Computed values

According to r²SCAN, Sb on In's site in zinc-blende InP (space group F-43m) (charge +2, atom: In with 4 P at 2.54 to 2.63 Å, 4.2 Å from the defect) has a ground-state partial charge on indium from Bader analysis of 0.82 e and an In Bader charge variation ΔQ with respect to the perfect lattice of 0.00 e.
According to r2SCAN+rVV10, HfO2:Ba (Pca2₁, 3.12% cation-site substitution, 1.56% of O sites vacant for charge balance) (film orientation (111), biaxial strain 0%, one Hf31BaO63 SQS, switching path: uniform, polar ↔ spacer layer swap) (remark: not checked against measurements; another path to the same state is lower) has a ΔEsw (switching barrier) of 92.5 meV per formula unit.
According to r2SCAN+rVV10, the reaction SiH2Cl* → SiHCl* + H* (decomposition of an adsorbed fragment; the group's H moves to a surface Si atom that is three or more bonds from its site, and its Si atom bonds to a surface C atom that is two bonds from its site) at the two atoms of one dimer (Si-SiH2Cl and Si-Cl) on otherwise clean Si(001)-(2×1) with one C substituent in the nearest equivalent top site unbonded to the site (slab model with a 2.36 nm² lateral cell) (remark: the reference surface relaxed to a lower form) has a zero-point vibrational energy correction to the barrier height of -0.08 eV and a ΔZPE of reaction of 0.01 eV.
According to GGA-PBEsol, Ru_Ge in zinc-blende Ge0.5Si0.5 (ordered structure, neutral charge state) (remark: from a small supercell, whose images affect the defect strongly) has a diagonal element of the isotropic on-site force-constant matrix of Ru of 17.6 eV/Å².
At the LAK level, anti-post-perovskite V3PN (structure optimized with r2SCAN, axes chosen so that b > c > a) shows a mean Fermi velocity vF of 3.24 ×10⁵ m/s.
According to rev-vdW-DF2, an ordered monolayer of the thiol C12H10S (R-SH → RS* + H*, R = biphenyl-4-yl, H* on a surface anion) on bare (001) surface of the monoclinic polymorph of HfO2 (remark: this kind of calculation missed its lab check; at one density or more, includes a rearrangement of the surface) has a grafting density σ with the lower energy per molecule (tested at 2.53 and 3.79) of 2.53 molecules/nm².
At the r2SCAN+rVV10 level, the reaction OH* + BuPO3H2 → O2P(OH)Bu* + H2O (BuPO3H2 = butylphosphonic acid) on Cu2O(100) with a bridging OH density of 5.6 nm⁻², as a model of the native oxide on Cu (1.43 nm² of surface per supercell) shows a H–O separation at the saddle point for the bond that forms of 1.25 Å, a Cu–O separation at the saddle point for the bond that forms of 1.89 Å, a dTS(O–H) of the bond cleaved in the reaction of 1.17 Å, a shorter of the two scissile copper–oxygen bond distances at the transition state of 1.85 Å, a longer of the two scissile Cu–O bond lengths in the TS geometry of 2.51 Å and a lower limit of the transition-state imaginary frequency of 210 1/cm.
According to HSE, C on Si's site next to N on Si's site in diamond cubic Si (space group Fd-3m) (in its lowest form at each charge) has a formation energy change ΔE_form of the defect in charge state 0 for a -1.5% hydrostatic change in cell volume of -334 meV, a formation energy change ΔE_form of the defect in charge state 0 for a +1.5% hydrostatic change in cell volume of 318 meV, a strain-induced change in formation energy of the defect in charge state 0, most favourable orientation, (001) biaxial strain of -2% of -590 meV, a strain-induced change in formation energy of the defect in charge state 0, most favourable orientation, (001) biaxial strain of +2% of 508 meV, a formation enthalpy change of the defect in charge state 0 with uniaxial loading along [110] to -1% strain, preferred orientation of -228 meV and a formation enthalpy change of the defect in charge state 0 with uniaxial loading along [110] to +1% strain, preferred orientation of 24 meV.
According to r²SCAN, B_i in Nb (space group Im-3m, cubic) has a relaxation volume in a 216-site supercell of 10.3 Å^3, a separation between the defect atom and its nearest Nb neighbour of 2.13 Å and a Bader charge on the B point-defect atom of -1.61 e.
At the rev-vdW-DF2 level, the (100) face of copper with one silicon atom incorporated substitutionally in its first atomic layer (remark: this method missed its lab check on pure metals) shows an E_sub (Si replacing Cu, solid Si and Cu as references) of -0.43 eV and an energy of the impurity at this site relative to the same kind of site 5.4 Å deep (negative means more stable here) of -0.16 eV.
At the HSE06-D3(BJ)//r2SCAN+rVV10 level, the etch step (*N)3Si(NH2) + HF(g) → (*N)3SiF + NH3(g) (HF replacing NH2) on NH2/NH-terminated β-Si3N4(10-10) (4.5 NH2/nm², 4.5 NH/nm²) (simulation box with 1.32 nm² in-plane area) (remark: the saddle covers only a later part of the step) shows a calculated thin-slab band gap including surface states at the transition state of 4.39 eV.
At the ωB97M-V/SMD//B3LYP-D4 level, the third transition state in the aqueous cleavage of the Ge-O bond of Ge(OH)3-OSiH3 (a cluster model of SiGe's oxide) by H3PO4 (3 further explicit waters, etchant at 1 mol/L, associative path; at this point: Ge-O breaks) shows a WBI of the Ge–O bond to the leaving group of 0.12, a net atomic charge of the germanium centre from intrinsic atomic orbitals of 1.78 e and a leaving O atom charge (IAO) of -0.89 e.
According to r2SCAN-D4//ωB97X-D3(BJ), the gas-phase oxidative addition MoCl4 + NH3 → MoH(NH2)Cl4 (remark: the same calculation in ωB97M-V missed its lab check on activation energies) has an enthalpy of the singlet transition state relative to the separated reactants at 298 K of 139.0 kJ mol⁻¹.
According to r2SCAN-D4/SMD//B3LYP-D4 with no outer waters and a literature proton hydration energy, the dissociation C2H4O2S ⇌ C2H3O2S⁻ + H⁺ in water (ligand, in any protonation state: thioglycolate) (remark: the same calculation in ωB97M-V/SMD missed its lab check; the method's mean absolute error on like measurements is 3.4 log units) has a pKa value at 25 °C of 6.1.
According to GGA-PBEsol, polar orthorhombic (Pca21) HfO2 with Zr on 50% of the cation sites, with the dopants filling adjacent cation planes in turn, normal to the polar phase's b axis (stress-free, Hf16Zr16O64 cell, uniform polarization reversal with oxygen crossing the cation planes, through Pbcm) (remark: not checked against measurements) has a ΔEsw (switching barrier) of 153.4 meV per formula unit, a ΔE between final and initial polarization states, E_final − E_initial, with dopants kept on their original sites of 0.0 meV per formula unit and a half the switched polarization along c of 67.1 μC/cm2.
At the HSE06 on r2SCAN geometries level, a Zn atom (bonded to 4 O; 3.60 Å from the defect) at an O vacancy holding one H (charge +1; as H on metal; the missing O was bonded to 2 In and 2 Zn; nearest metals In at 2.1 Å, In at 2.3 Å, Zn at 2.5 Å, Zn at 3.1 Å and In at 3.7 Å) in amorphous In-Ga-Zn-O (In:Ga:Zn = 2:1:2) (remark: such values missed their lab check; a learned potential made the glass) shows a nuclear quadrupole coupling constant C_Q of ⁶⁷Zn of 21.2 MHz.
According to r2SCAN-D4//ωB97X-D3(BJ), gaseous GeF(NH2)3 (name: triaminofluorogermane) (remark: not checked against measurements; the ion is at best metastable) has an adiabatic electron affinity EA_ad of -0.28 eV and a vertical detachment energy of the anion of 1.67 eV.
At the RPBE//rev-vdW-DF2 level, the reaction CH3NH* → CH3N* + H* on Si-terminated tetragonal WSi2(112) (remark: the surface itself rearranges) shows an energy barrier for the surface reaction from the adsorbed initial state of 1.91 eV.
At the harmonic transition-state theory on r2SCAN+rVV10//rev-vdW-DF2 level, the bond scission of adsorbed N2H4 that gives NH2NH* and H* on iridium (211) (remark: the same calculation in rev-vdW-DF2 missed its lab check on barriers) shows a log10 of the forward rate constant in s⁻¹ at 200 °C of 7.4, a log10 of the forward rate constant in s⁻¹ at 300 °C of 8.3, a log10 of the forward rate constant in s⁻¹ at 400 °C of 9.0, a log10 of the reverse rate constant in s⁻¹ at 300 °C, per site at unit coverages of 2.2 and a log10 of the reactive sticking coefficient at 300 °C of 0.0.
At the CCSD(T)//PBE0-D3(BJ) level, the gas-phase reaction GaMe2Cl + H2O → GaMeCl(OH) + CH4 (remark: not checked against measurements) shows a reaction enthalpy ΔHr at T = 298 K of -70.6 kJ mol⁻¹.
According to rev-vdW-DF2//r2SCAN+rVV10, the reaction Zn(DME)* + 2 F* → Zn vacancy + ZnF2(DME)(g) (DME = 1,2-dimethoxyethane) at a top Zn atom (originally bonded to 4 F and 1 O) on fluorinated wz-ZnO(10-10), 11.9 F nm⁻² (periodic surface cell, 1.34 nm² in area) (remark: not checked against measurements; the surface is metastable, as it has a lower form) has a desorption energy of the etching product of 2.42 eV.
According to harmonic transition-state theory on r2SCAN+rVV10//rev-vdW-DF2, splitting of chemisorbed SiCl3F into adsorbed SiCl3 and a fluorine adatom on Si-terminated Mo5Si3(110) (remark: the same calculation in rev-vdW-DF2 missed its lab check on barriers) has a log10 of the forward rate constant in s⁻¹ at 200 °C of 2.5, a log10 of the forward rate constant in s⁻¹ at 300 °C of 4.2, a log10 of the forward rate constant in s⁻¹ at 400 °C of 5.4, a log10 of the reverse rate constant in s⁻¹ at 300 °C, per site at unit coverages of -0.6 and a log10 of the reactive sticking coefficient at 300 °C of -8.7.
According to rev-vdW-DF2, B dopant at the coincidence-site-lattice interface between Rh(111) and two stacked graphene sheets (0.81 nm² per solute atom, 13:16 coincidence of surface unit cells, 13.9° in-plane rotation, strain in graphene of -1.6% and -1.6%) (remark: not checked against measurements; an idealized interface, with no sites tried inside the graphene) has an E_seg,min (from a bulk Rh interstitial site, negative if bound) of -0.38 eV.
At the ωB97M-V//ωB97X-D3(BJ) level, electron-impact cracking of BF2Br gas to BFBr⁺ + F + 2e⁻ (remark: not checked against measurements) shows an Eth (thermochemical, 0 K) of 14.81 eV.